Simulation summary

HCO on Cp-precovered Ru(0001) (1.3 Cp/nm²), A = 1.59 nm² | rev-vdW-DF2 (remark: an adsorbed state may be short-lived) | shortest C-Ru distance (adsorbate C, surface Ru): 1.98 Å | shortest O-Ru distance (adsorbate O, surface Ru): 2.15 Å | internal C-H bond length of the adsorbate: 1.12 Å | internal C-O bond length of the adsorbate: 1.27 Å